{"formula": "Mo0.062B0.938P", "sg": "F-43m, No. 216", "case": "configurationally random alloy", "xc": "r²SCAN", "volume [Å³/atom]": 12.2}
{"formula": "cadmium telluride", "case": "substitutional I on the Te site complexed with a vacancy on the Cd sublattice", "xc": "HSE", "binding energy (positive if they attract) (Fermi level at the valence band's top) [eV]": 0.49, "binding energy (positive if they attract) (Fermi level at mid-gap) [eV]": 0.95, "binding energy (positive if they attract) (Fermi level at the conduction band's bottom) [eV]": 0.95, "binding energy (positive if they attract) (between neutral defects) [eV]": 1.57}
{"formula": "S0.262Sn0.738O2", "sg": "P42/mnm, No. 136", "case": "configurationally random alloy", "xc": "r²SCAN", "remark": "The cell didn't keep the structure that is given, since its atoms lie 0.29 Å (rms) from their sites, so its values are those of a distorted form; Its mixing energy is beyond any such alloy's, so the calculation probably failed", "mean lengths of the given structures bonds (Sn–O) [Å]": 2.09, "mean lengths of the given structures bonds (S–O) [Å]": 2.13}
{"formula": "Cu3Mg(OH)6Cl2", "sg": "P-3m1, No. 164", "xc": "HSE", "calculated layer band gap [eV]": 3.53}
{"formula": "palladium diphosphide(110) surface", "sg": "C2/c, No. 15", "case": "top layer half a layer of P, then Pd, from the bulk band edges", "xc": "HSE", "ionization energy [eV]": 4.95}
{"formula": "NdNiAl4", "sg": "Cmcm, No. 63", "case": "neutral vacancy on the Al sublattice, 4a position, fractional coordinates 0, 0, 0, aluminum-rich environment", "xc": "r²SCAN", "formation energy [eV]": 1.49}
{"formula": "DyAgPb(0001) surface", "sg": "P63mc, No. 186", "case": "top layer half a layer of Dy, then Pb", "xc": "r²SCAN", "work function [eV]": 2.93}
{"formula": "V1.5Mn0.5O5", "sg": "Pmmn", "case": "random alloy", "xc": "r2SCAN+rVV10", "volume [Å³/atom]": 12.3}
{"formula": "Sr3P6O6N8", "sg": "P-3, No. 147", "case": "substitutional Si on the N site, Wyckoff position 6g (0.03, 0.33, 0.39), in equilibrium with the host's decomposition products", "xc": "r2SCAN with HSE06 band edges", "formation energy with Fermi level in mid gap [eV]": 6.59}
{"formula": "La4P2Se", "sg": "R-3m, No. 166", "xc": "r2SCAN+rVV10", "layer thickness between outermost nuclei [Å]": 10.41, "layer strain when freed [%]": -0.8, "layer spacing in the crystal [Å]": 13.71, "shortest contact between layers [Å]": 4.08}
{"formula": "AgAlTeSe", "sg": "I212121", "case": "Mn on Al's site", "xc": "r2SCAN+rVV10 with HSE06 band edges", "remark": "further charges may be stable", "unpaired electrons (charge 0)": 4, "unpaired electrons (charge -1)": 5}
{"formula": "CdZnTe2", "sg": "P-4m2, No. 115", "case": "Te-on-Cd antisite", "xc": "r2SCAN+rVV10 with HSE06 band edges", "zero phonon line (hole capture at charge -1) [eV]": 1.36, "relaxation energy (hole capture at charge -1) [eV]": 0.69, "mean phonon energy (hole capture at charge -1) [meV]": 8, "lower bound on the Huang Rhys factor (hole capture at charge -1)": 89.5, "classical barrier to nonradiative capture (hole capture at charge -1) [eV]": 0.16, "emission peak if radiative (hole capture at charge -1) [eV]": 0.67}